{"formula": "α-GeTe", "sg": "#160", "xc": "PW91", "hole eff. mass (directional harmonic avg.) [mₑ]": 0.213, "measured": "hole mass = 0.3 m_e (2e+20 carriers per cm³, density-of-states)"}
{"formula": "antifluorite K2Te", "case": "under biaxial strain of +2% in the (001) plane", "xc": "DFT (PBEsol)", "remark": "doubtful", "hole eff. mass (directional harmonic avg.) [mₑ]": 2.339}
{"formula": "zinc-blende CdTe", "sg": "F-43m", "case": "-1% biaxial strain in the (110) plane", "xc": "AM05+SOC", "hole eff. mass (directional harmonic avg.) [mₑ]": 0.095, "ΔE vs. the undeformed cell [meV per atom]": 1.456, "⟨σ_∥⟩ (tension positive) [GPa]": -0.650, "measured": "unstrained CdTe (zincblende, F-43m): hole mass = 0.63 m_e (300 K)"}
{"formula": "AlN", "case": "under biaxial strain of -1% in the (0001) plane", "xc": "DFT (PBE)", "hole eff. mass (directional harmonic avg.) [mₑ]": 0.764, "ΔE vs. the undeformed cell [meV per atom]": 3.133, "⟨σ_∥⟩ (tension positive) [GPa]": -4.680}
{"formula": "Mg2SiO4", "sg": "#227", "case": "at a pressure of 5 GPa", "xc": "BLYP", "remark": "doubtful", "hole eff. mass (directional harmonic avg.) [mₑ]": 3.104}
{"formula": "In2ScYN4", "sg": "#99", "xc": "DFT (PBEsol)", "remark": "doubtful", "hole eff. mass (directional harmonic avg.) [mₑ]": 0.764}
{"formula": "ordered Sc0.5In0.5N", "sg": "#160", "xc": "DFT (PBEsol)", "hole eff. mass (directional harmonic avg.) [mₑ]": 0.924, "VRH shear modulus G [GPa]": 45.87, "Hill Young's modulus E_H [GPa]": 124.2, "c11 [GPa]": 229.7, "c12 [GPa]": 113.5}
{"formula": "In2AlPAs2", "sg": "I-4m2", "xc": "DFT (PBE)", "hole eff. mass (directional harmonic avg.) [mₑ]": 0.092}